DFT results

Sr₂InO₃H (I4mm, #107) was studied in AFQMC, where its cohesive energy per atom equals 4.418 eV per atom.
NaAuF₄ (C2/m, #12) was studied in AFQMC, where its cohesive energy per atom equals 3.096 eV per atom.
RbIO3 (R3m) was studied in AFQMC, where its cohesive energy per atom equals 3.097 eV per atom.
KClF2 (C2/m) was studied in AFQMC, where its cohesive energy per atom equals 2.725 eV per atom.
Within AFQMC, TlHCl₂ (R3̄m, #166) is found to have a cohesive energy per atom of 2.633 eV per atom.
Within AFQMC, CaSe (P6₃/mmc, #194) is found to have a cohesive energy per atom of 4.434 eV per atom. Experimentally, CaSe (Fm-3m) has a cohesive energy of 185 kcal/mol (six-coordinate structure).
Within AFQMC, LiAlS₂ (R3̄m, #166) is found to have a cohesive energy per atom of 4.075 eV per atom.
Within AFQMC, KHO (P2₁, #4) is found to have a cohesive energy per atom of 3.447 eV per atom. In the lab, KHO (P21/m) shows a cohesive energy of 980.82 kJ/mol (enthalpy of atomisation at 298.15 K).